Ba3Ga2Sb4 (C2/m), holes
functional: HSE06 + SOC
Seebeck coefficient at room temperature and a carrier concentration of 1e+18 cm⁻³: -8 μV/K
Seebeck coefficient at room temperature and a carrier concentration of 1e+19 cm⁻³: -8 μV/K
Seebeck coefficient at room temperature and a carrier concentration of 1e+20 cm⁻³: -3 μV/K

PbSe(110) [Fm3̄m]/Rb₂S(110) [Fm3̄m] heterojunction
functional: r²SCAN+rVV10 with HSE06 band edges
remark: this method missed its lab check
CBM of PbSe relative to Rb₂S: -1.46 eV

SrSnS₂F (P4/nmm, #129)
functional: DFT-r2SCAN
elastic modulus c12: 37.8 GPa

Ag2Al2SnS6 (C2/m), at 300 K
functional: DFT-r2SCAN
phonon thermal conductivity along the a axis: 3.0 W/(m·K)
κph ∥ b: 3.0 W/(m·K)
lattice part of the thermal conductivity along c: 3.0 W/(m·K)

FrPd₂Sb (Pmmn, #59)
functional: r²SCAN+rVV10
visible light transmittance of a 10 nm film: 51 %

SrYAuS₃ (P2₁/m, #11)
functional: DFT-r2SCAN
electric field gradient Vzz at Au: 26.9 ×10²¹ V/m²
(Vxx − Vyy)/Vzz at the Au site: 0.12
modulus of the gold nuclear quadrupole coupling e²Qq/h: 356 MHz
highest nuclear quadrupole resonance frequency of gold: 178 MHz

AuIn₅Te₈ (P4̄2m, #111)
functional: r²SCAN+rVV10
electric field gradient Vzz at Au: 0.89 ×10²¹ V/m²
(Vxx − Vyy)/Vzz at the Au site: 0.00
modulus of the gold nuclear quadrupole coupling e²Qq/h: 11.8 MHz
highest nuclear quadrupole resonance frequency of gold: 5.92 MHz

Y₃Al₂Si₂ (Immm, #71)
functional: DFT-r2SCAN
nearest-neighbour Al–Si distance: 2.47 Å
nearest-neighbour Y–Si distance: 3.00 Å
nearest-neighbour Y–Al distance: 3.06 Å